Computed values

At the PET-OMAD-S (machine-learned potential) level, Zr substituting for V (next to 4 Al, 1 Mn and 9 V) in V4MnAl (P4/mmm) (1 in 16) (remark: doubtful: it relaxed to a cell whose proportions differ from the given one's by over 8%) shows an energy of substitution of 0.2 eV.
According to DFT-HSE06, ErPt (No. 62) has a calculated band-gap energy of 0.0 eV.
At the DFT-PBEsol level, Ti<sub>4</sub>NiAg (No. 123) shows an atomic volume of 15 Å³/atom.
According to DFT-r2SCAN, a B-for-Ge substitution (next to 4 Sn) in Sn<sub>5</sub>Ge<sub>7</sub> (No. 143) (1 out of 21) has a cell length a of 7.304 Å, a cell parameter along the c axis of 7.011 Å, a doped-site bond distance d<sub>avg</sub>, averaged over the 4 nearest neighbours of 2.294 Å and a relative change in mean atomic volume of -2.755 %.
According to HSE12, the (100) surface of KFeAgF6 (C2) (11.8 Å film) has a total magnetic moment per atom of 0.4 Bohr magnetons per atom.
At the AM05 level, a Ca<sub>2</sub>CdSb<sub>2</sub>(001) slab (No. 62) (t<sub>film</sub> = 8.7 Å) (remark: doubtful: it includes the strain energy of another functional's geometry) shows a surface energy γ of 0.6 J/m².
According to DFT-HSE06, a Si-for-Al substitution in HfGaAl<sub>2</sub> (No. 139) (1 out of 18) has a DOS within ~0.4 eV of E<sub>F</sub> of 0.227 states/eV per atom.
According to MS0, BaSrPBr (No. 160) (remark: doubtful) has a hole conductivity effective mass (directional harmonic mean) of 1.960 m₀.
According to HSE12, the (100) surface of ScRhAu2 (I4/mmm) (9.7 Å film) (remark: doubtful: it includes the strain energy of another functional's geometry) has a surface energy γ of 1.8 J/m².
At the PET-OMat-S (machine-learned potential) level, a Zn-for-Cu substitution in Hf<sub>4</sub>CuGaC<sub>2</sub> (No. 187) (1 out of 4) shows an energy of substitution of -0.4 eV.
According to SCAN, MgAl<sub>2</sub>Se<sub>4</sub> (No. 121) has an electron band mass of 0.21 m₀.
At the DFT-HSE06 level, Ru<sub>4</sub>Co<sub>4</sub>Au (No. 139) shows an E<sub>form</sub> of 0.7 eV atom⁻¹.
According to DFT-r2SCAN, Y8CSe3S4 (R-3m) has a cell length a of 7.931 Å and a cell parameter along the c axis of 19.17 Å.
According to DFT-PBEsol, a neutral H interstitial in SrMgCu2Si2 (P-3m1) (24-atom cell, from the pure elements) has an E<sub>f</sub> of -0.4 eV.
At the DFT-HSE06 level, a BaPdIn(001) slab (No. 12) (t<sub>film</sub> = 17.1 Å) (remark: doubtful: it includes the strain energy of another functional's geometry) shows a surface energy γ of 0.4 J/m².
According to DFT-r2SCAN, NaAuC2 (P4/mmm) has a Hill-averaged shear modulus G<sub>H</sub> of 25.17 GPa, an aggregate Young's modulus Y (VRH) of 65.13 GPa and a ν (Hill average) of 0.294.
According to r2SCAN+D3(BJ), an Al<sub>3</sub>PAs<sub>2</sub>(10-10) slab (No. 186) (t<sub>film</sub> = 3.4 Å) has a valence band maximum below the vacuum level of 5.9 eV.
At the DFT-HSE06 level, a CdGa<sub>4</sub>Bi<sub>4</sub>S(010) slab (No. 160) (t<sub>film</sub> = 4.4 Å) shows an electron affinity χ of 3.5 eV.
At the DFT-HSE06 level, YCuSe<sub>2</sub> (No. 14) shows a calculated width of the largest electronic gap close to E<sub>F</sub> of 1.786 eV and a calculated HOMO-LUMO energy gap ΔE<sub>HL</sub> of 1.786 eV.
According to BLYP, a neutral vacancy on the K sublattice in Rb<sub>3</sub>KAg<sub>2</sub>P<sub>2</sub> (No. 6) (periodic cell with 32 atoms) has a net magnetic moment of the simulation cell (spin only) of 0.981 μ_B and a highest spin moment of any atom of 0.068 μ_B.
At the MS1 level, Zn<sub>2</sub>Al<sub>3</sub>GaSe<sub>4</sub>S<sub>4</sub> (No. 16) shows an atomic volume of 23 Å³/atom.
According to DFT-r2SCAN, the (010) surface of URuB4 (Cmmm) (9.3 Å film) has an average distance from each atom to its closest neighbor of 1.986 Å, a slab thickness between the outermost nuclei of 8.167 Å and a shortest interatomic distance d<sub>min</sub> of 1.726 Å.
According to DFT-r2SCAN, a L21 TaCo<sub>2</sub>Al(110) slab (t<sub>film</sub> = 4.2 Å) has an average distance from each atom to its closest neighbor of 2.423 Å, a slab thickness between the outermost nuclei of 2.138 Å and a shortest interatomic distance d<sub>min</sub> of 2.398 Å.
According to DFT-PBEsol, WIr<sub>2</sub>Pd (No. 187) ((0001) biaxial strain, ε<sub>∥</sub> = +0.75%) has a DOS within ~0.4 eV of E<sub>F</sub> of 0.767 states/eV per atom.
At the PBEsol+DMFT level, a MnFe<sub>2</sub>CoNi<sub>2</sub>(110) slab (No. 123) (t<sub>film</sub> = 6.9 Å) shows a highest long-lived on-site d-electron moment in the paramagnetic (PM) phase of 3.917 μ_B and a highest instantaneous on-site magnetic moment of the d electrons of 3.999 μ_B.
According to SG4, neutral Zn on the Al site in Y<sub>2</sub>ZnAl (No. 225) (periodic cell with 32 atoms) has a DOS within ~0.4 eV of E<sub>F</sub> of 0.689 states/eV per atom.
According to vdW-DF-cx, a SrZnO<sub>2</sub>(11-20) slab (No. 166) (t<sub>film</sub> = 7.6 Å) has a valence band maximum below the vacuum level of 4.1 eV.
At the TM level, Ba<sub>4</sub>N<sub>2</sub>HBr (No. 166) shows an electron band mass of 0.78 m₀.
According to DFT-PBEsol, a VMn<sub>2</sub>Co(110) slab (No. 225) (t<sub>film</sub> = 6.0 Å) (remark: doubtful) has a calculated band-gap energy of 0.0 eV.
According to r2SCAN+D3(BJ)-ATM+SOC, a Li-for-Au substitution in Nb<sub>3</sub>Au<sub>2</sub> (No. 139) (1 out of 10) has an energy of substitution of 0.5 eV.
At the DFT (LDA) level, PtCo<sub>5</sub>Al<sub>6</sub> (No. 65) shows a total magnetic moment per atom of 0.1 Bohr magnetons per atom.
According to rev-vdW-DF2, Ta (No. 194) has a DOS within ~0.4 eV of E<sub>F</sub> of 0.747 states/eV per atom.